crystal; system; method; remark; result
decomposition of adsorbed SiH2Cl to adsorbed SiH2 and adsorbed Cl on silicon-terminated TiSi(210) (indexed with b < c < a); -; optB88-vdW//rev-vdW-DF2; the same calculation in rev-vdW-DF2 missed its lab check; barrier height from the adsorbed reactant to the transition state 0.05 eV
atomic Br adsorbed on N-terminated ε-TaN(10-11); -; rev-vdW-DF2; -; "adsorption zero-point energy difference, adsorbed minus free state 0.02 eV; net charge of the adsorbed species by Bader analysis -0.57 e; ΔΦ (after minus before adsorption) at one adsorbate per 1.12 nm² 0.14 eV; harmonic ν_max of the adsorbate 163 cm-1"
hcp Ti; substitutional Pt atom; GGA-PBEsol; this method missed its lab check; "lowest principal value of the force dipole tensor (positive when it dilates the crystal) -3.2 eV; median of the three elastic dipole tensor eigenvalues (positive when the crystal tends to expand) -3.2 eV; largest eigenvalue of the defect force-dipole tensor (positive when the defect expands the lattice) -2.8 eV"
wurtzite GaN with Zn on 33.3% of the cation sites and Ta on 16.7% of the cation sites; stress-free, one quasi-random Ga24Zn16Ta8N48 cell, uniform polarization reversal through the layered hexagonal structure; GGA-PBEsol; "the same calculation in r2SCAN+rVV10 missed its lab check; real films switch at far lower fields"; "ideal coercive field from the steepest point of the switching energy profile, forward 16.3 MV/cm; backward intrinsic coercive field (maximum-slope estimate from the switching path) 20.2 MV/cm"
(100)-oriented Si slab with a 2×1 reconstruction and every dimer atom singly terminated by Cl; one impact of a neutral 15 eV Ar atom, incident along the normal, aimed at a point 0.1 Å from the highest atom, which is Cl, on a line that passes 0.10 Å from Cl 1.9 Å above the top and 0.67 Å from Si at the top, slab at 0 K, depths below the host's highest atom, negative above it; r²SCAN molecular dynamics; one trajectory, not a mean; "instantaneous slab kinetic energy (t = 103.6 fs) 4.65 eV; instantaneous slab kinetic energy (t = 145.6 fs) 4.26 eV; instantaneous slab kinetic energy (t = 187.6 fs) 5.80 eV; instantaneous slab kinetic energy (t = 355.6 fs) 6.46 eV"
O vacancy in the interface region of SiO2 on Si(001), model 2; site in the amorphous SiO2 film, 5.2 Å off interface 1, CN = 2 (Si); TASK; "one site in one model; one charge is only metastable; the same calculation in HSE06 missed its lab check"; "(+2/0) charge transition level above the Si VBM -1.01 eV; (+1/0) charge transition level above the Si VBM -2.09 eV"
gaseous TaF3Cl; name: chlorotrifluorotantalum; binary-encounter-Bethe (BEB) theory on Hartree-Fock orbitals with an ωB97M-V threshold; "not checked against measurements; Hartree-Fock's electronic state may differ from DFT's"; "total cross section for ionization by electron impact at 10 eV 0.0903 Å²; total cross section for ionization by electron impact at 12 eV 0.235 Å²; total cross section for ionization by electron impact at 15 eV 0.608 Å²; total cross section for ionization by electron impact at 20 eV 1.97 Å²; total cross section for ionization by electron impact at 30 eV 4.87 Å²; total cross section for ionization by electron impact at 50 eV 7.70 Å²"
gaseous NiHCl; -; PBE0-D3(BJ); -; E(BS singlet) − E(triplet) 50.9 kJ mol⁻¹